formula, symmetry, system, theory, density of states within about 0.4 eV of the Fermi energy [states/eV per atom]
CaNbGe, #139, -, r2SCAN, 0.583
MgSn3, I4/mmm, "In substituting for Sn (site 2 of 2), 1 in 24", PBEsol, 0.487